Crystal & Symmetry & Case & Theory & Result \\
\hline
ZrTiAs$_{2}$Se$_{2}$ & No. 44 & - & r2SCAN meta-GGA & density of states within about 0.4 eV of the Fermi level 0.221 states/eV per atom \\
HgVS$_{2}$ & No. 26 & opposite spins on successive (100) layers & rVV10 & density of states within about 0.4 eV of the Fermi level 0.456 states/eV per atom; largest spin moment on one atom 0.567 μB; energy relative to the ferromagnetic start -2.22 meV per V atom \\